{"formula": "CaMg2Te3", "sg": "C2/m, no. 12", "xc": "GAM", "volume [Å³/atom]": 29.9}
{"formula": "velikite (Cu2HgSnS4)", "case": "(001) biaxial strain, ε = -0.75%", "xc": "HSE06", "volume [Å³/atom]": 21.5}